Computed values

- tetragonal NiPd2Fe [P4/mmm, no. 123]: DFT-r2SCAN (remark: doubtful: it includes the strain energy of another functional's geometry) mixing energy relative to Ni3Fe and Pd3Fe in the Pm-3m structure 30.38 meV/atom